Calculated properties

crystal; space group; method; remark; magnetic moment per atom [μB/atom]
GeSe3; P-1; r2SCAN+rVV10; -; 0.00
MnCoF₆; C2/c; r2SCAN+U; -; 0.00
NiV₅; Cmmm; DFT-r2SCAN; -; 0.12
Nb₄MnBaO₈; P4/m; DFT-r2SCAN; the magnetic order is undecided; 0.00
MoGa₃Zn₂O₈; P4₃22; DFT-r2SCAN; -; 0.00
Sc₂NiSbO₆; I2₁2₁2₁; r2SCAN+U+rVV10; -; 0.00
BiTlRbF₆; P2₁/c; DFT-r2SCAN; -; 0.00
PdNi₃Cr₃; I4mm; DFT-r2SCAN; -; 0.14